Simulation summary

collision-limit rate theory on ωB97M-V//ωB97X-D3(BJ) gives the gas-phase protolysis TaH3Cl2 + H2 → TaH4Cl + HCl (remark: this method missed its lab check on rates; no saddle was found, and the real rate may be far lower) an upper limit to log₁₀ k at 100 °C (high-pressure limit, k in cm³ molecule⁻¹ s⁻¹) of -34.5, an upper limit to log₁₀ k at 200 °C (high-pressure limit, k in cm³ molecule⁻¹ s⁻¹) of -28.8, an upper limit to log₁₀ k at 300 °C (high-pressure limit, k in cm³ molecule⁻¹ s⁻¹) of -25.1 and an upper limit to log₁₀ k at 400 °C (high-pressure limit, k in cm³ molecule⁻¹ s⁻¹) of -22.5.

collision theory for hard spheres 5 Å across predicts that the gas-phase oxidative addition Mo(CH2CHCHCH2)2 + SiH2Cl2 → MoH(CH2CHCHCH2)2(SiHCl2) (remark: not checked against measurements; no saddle was found, and the real rate may be far lower; one step's saddle wasn't found in DFT; needs a change of spin, so may be far slower; may be far slower at low pressure) has a log10 of the upper-bound rate coefficient in cm³/(molecule·s) at the high-pressure limit (HPL) for the triplet route at 100 °C of -9.6, a log10 of the upper-bound rate coefficient in cm³/(molecule·s) at the high-pressure limit (HPL) for the triplet route at 200 °C of -9.5, a log10 of the upper-bound rate coefficient in cm³/(molecule·s) at the high-pressure limit (HPL) for the triplet route at 300 °C of -9.5 and a log10 of the upper-bound rate coefficient in cm³/(molecule·s) at the high-pressure limit (HPL) for the triplet route at 400 °C of -9.4.